1. CsO4Br (I41/amd), (001) surface, 11.1 Å film: r²SCAN calculated bandgap energy 4.37 eV
2. Pd6Cu5Ge, (010) film, about 13 Å thick (on the ordered crystal's own axes), with Ag for the outermost Cu: GGA-PBEsol work function 4.82 eV